- bare TiN(100) versus amorphous SiO2 with 4.1 OH per nm², initial uptake of tricarbonyl(trimethylenemethane)ruthenium after the inhibitor (tert-butyl)(dimethylamino)dimethylsilane (100 Pa; a layer with a one-molecule gap in each cell wherever it stays), precursor at 10 Pa: transition-state theory on r²SCAN+rVV10 (no better than guessing on published processes) (remark: this method missed its lab check on sticking probabilities; first steps on ideal surfaces, not a film's selectivity; one patch of a glass that a learned potential made; the limits are for a further step that takes 1 s or no time; the reference surface relaxed to a lower form; the slab has a lower form; this approach missed its lab check on selectivity; uptake on SiO2 is rough) lower bound on log₁₀(r_TiN(100)/r_SiO2) at 150 °C 11.4, lower bound on log₁₀(r_TiN(100)/r_SiO2) at 250 °C 7.1, upper limit of log10 of the uptake rate on TiN(100) over that on SiO2 at 150 °C 13.8, upper limit of log10 of the uptake rate on TiN(100) over that on SiO2 at 250 °C 15.0